Calculated properties

According to DD-r2SCAN, an Y substitutional on Zr (YZr) in tetragonal zirconium silicate (ZrSiO<sub>4</sub>) (space group I4<sub>1</sub>/amd) (μ<sub>tot</sub>(q = +1) = 2 μB, μ<sub>tot</sub>(q = 0) = 1 μB) (remark: such values missed their lab check) has a vertical emission energy if radiative (electron capture at charge +1) of 5.50 eV and a vertical photoionization energy (hole release from charge +1) of 2.18 eV.
At the PBEsol on HSE06 geometries level, interstitial O (charge 0; 2.2 Å into the amorphous SiO2 from the interface; nearest its centre are O at 0.0 Å, O at 1.5 Å and Si at 1.7 Å) in a stack of a-HfO<sub>2</sub>/a-SiO<sub>2</sub> stack (remark: atoms' shifts narrowly missed their lab check; one small model of the interface) shows an initial-state Si 2p binding-energy shift caused by the defect (one atom 3.6 Å from the defect's centre, the lower in value of 2 sorts there) of 0.04 eV, an initial-state Si 2p binding-energy shift caused by the defect (one atom 3.6 Å from the defect's centre, the higher in value of 2 sorts there) of 0.11 eV and an initial-state Si 2p binding-energy shift caused by the defect (one atom 3.7 Å from the defect's centre) of 0.02 eV.
At the optB86b-vdW on r2SCAN geometries level, Li diffusing by the vacancy mechanism in trigonal tantalum hemicarbide (Ta<sub>2</sub>C) (space group P-3m1) (replacing tantalum, with a tantalum-site vacancy as its partner) (remark: not checked against measurements) shows a solute-vacancy binding energy (positive if they attract) of 1.00 eV.
According to r2SCAN+rVV10, polar orthorhombic (Pca21) ZrO2 with Ge on 6.25% of the cation sites and Sn on 6.25% of the cation sites (stress-free, one quasi-random Zr28Ge2Sn2O64 cell, uniform polarization reversal through the tetragonal structure) has a mean travel of the anions relative to the cations of 0.429 Å and an effective charge of an anion over its travel of -1.93 e.
At the RPBE//rev-vdW-DF2 level, the reaction MoCl<sub>4</sub>* + H* → MoCl<sub>3</sub>* + HCl* on Mo/Si-terminated tetragonal MoSi<sub>2</sub>(110) (remark: the path's real top is probably higher; only an estimate, as no saddle converged) shows an activation barrier from the separately adsorbed reactants of 1.37 eV.
At the r2SCAN+rVV10 on rev-vdW-DF2 geometries level, an ordered monolayer of the phosphonic acid C6H7O3P (R-PO(OH)2 → RPO3H* + H*, R = phenyl, H* on a surface anion) on clean alpha-Al<sub>2</sub>O<sub>3</sub> (1-102) (remark: this kind of calculation missed its lab check; at one density or more, protons moved, so the layer isn't quite the equation's product) shows a packing density with the lowest energy per molecule (out of 2.74 and 4.11) of 4.11 molecules/nm².
According to rev-vdW-DF2, the reaction 5 Ni(Me-amd)2(g) + 7/2 Al(CH3)3(g) → Ni5Al3(s) + 1/2 Al(Me-amd)(CH3)2(g) + 19/2 CH3CHNCH3(g) + 19/2 HCN(g) + 19/2 CH4(g) (Me-amd: N,N'-dimethylacetamidinate) (remark: this method missed its lab check, putting depositions too far uphill) has an electronic reaction energy of 1.86 eV, a reaction free energy with each gas at 1 bar (200 °C) of -13.00 eV, a reaction free energy with each gas at 1 bar (300 °C) of -15.79 eV and a reaction free energy with each gas at 1 bar (400 °C) of -18.54 eV.
According to HSE06-D3(BJ)//r2SCAN+rVV10 with a ωB97M-V cluster correction, the etch step (*Ge)2(*GeBr)GeBr + HF(g) → (*Ge)2GeBrF + *GeHBr (HF breaking the Ge-Ge dimer bond) on Ge(100)-(2×1), with one Br on each dimer atom (1.28 nm² cell) (remark: not checked against measurements) has an adsorption energy before reaction (negative if bound) of -0.21 eV and a reaction energy (from the separated reactants to the product) of 0.48 eV.
According to TASK, a missing nitrogen atom with 2 added fluorine atoms near the interface of Si<sub>3</sub>N<sub>4</sub> with the polar faces of GaN (1.4 Å deep in a-Si<sub>3</sub>N<sub>4</sub> on N-face GaN (000-1), interface 2) (remark: one site in one model; shallow levels aren't counted) has a stable charge with the Fermi level at the VBM of GaN of 2 e and a stable charge with the Fermi level at the CBM of GaN of -1 e.
At the r2SCAN+rVV10 level, a 5-atom Fe cluster on Rh(111) (unreacted with the surface) (remark: this method missed its lab check; the program warned about an electronic state; the slab's magnetism may be an artefact; its magnetic state differs between methods) shows an energy of the heaped or upright form less the flat-lying form of 1.05 eV.
At the ωB97X-D3(BJ) level, the protolytic elimination of CH<sub>4</sub> from Al(CH<sub>3</sub>)F<sub>2</sub> + HF to form AlF<sub>3</sub> in the gas phase shows a Al-C distance (reacting bond in the first reactant) of 1.92 Å, a Al-C Mayer bond order (reacting bond in the first reactant) of 1.13, a Hirshfeld charge on the Al in the first reactant of 0.73 e, a H-F distance (reacting bond in the second reactant) of 0.93 Å and a H-F Mayer bond order (reacting bond in the second reactant) of 0.97.
At the r2SCAN+rVV10 level, a shorted capacitor of polar (Pca21) HfO2 (111) between Ru(0001) electrodes (6 cation planes thick, hcp Ru strained to fit the film, abrupt single-domain model, polarization counted from cubic fluorite, with 1 O removed for each outermost cation at its top interface, polarized away from the top interface, at the interface that the polarization points toward) (remark: not checked against measurements) shows an areal density of contacts from the film's O to the electrode's Ru of 6.7 per nm², a shortest length of contacts from the film's O to the electrode's Ru of 2.05 Å, a mean length of contacts from the film's O to the electrode's Ru of 2.10 Å, an areal density of contacts from the film's Hf to the electrode's Ru of 31.2 per nm², a shortest length of contacts from the film's Hf to the electrode's Ru of 2.94 Å and a mean length of contacts from the film's Hf to the electrode's Ru of 3.34 Å.
According to rev-vdW-DF2, the dissociation of adsorbed CCCH<sub>2</sub>O into adsorbed CCCHO and H on Ir(100) (remark: not checked against measurements) has a reaction energy (each species adsorbed separately) of -0.36 eV.
At the r2SCAN meta-GGA level, brittle cleavage on a (111) plane containing an interstitial copper layer in cubic silicon (Si) (space group Fd-3m) (Γ_Cu = 1.95 nm⁻² (1 per 4 primitive 2D cells), cell charge q = 0, cut between atomic planes spaced by 2.36 Å, post-cleavage state with Cu on the geometry-optimized surface) (remark: may depend on the slab's thickness) shows a work function (of the face with Cu) of 4.48 eV.
According to PBEsol on rescaled r2SCAN geometries, S at an interstitial site (S<sub>i</sub>) in orthorhombic titanium disilicide (TiSi<sub>2</sub>) (space group Cmcm) (p(H<sub>2</sub>S) = p(H<sub>2</sub>) = 1 bar, assuming no compound formation) (remark: not checked against measurements) has a log10 of the solubility in S atoms per host atom (100 °C) of -66.6, a log10 of the solubility in S atoms per host atom (400 °C) of -38.1 and a log10 of the solubility in S atoms per host atom (800 °C) of -24.8.
At the HISS level, H interstitial in amorphous In-Ga-Sn-O (In:Ga:Sn = 4:1:1) (remark: a learned potential made the glass; not checked against measurements; some of its traps are shallow in r2SCAN, and may ionise in a larger cell) shows a standard deviation over sites of the transition level (+1/-1) of 0.31 eV and a standard deviation over sites of the transition level (+1/-1, after any downhill hop at each charge) of 0.30 eV.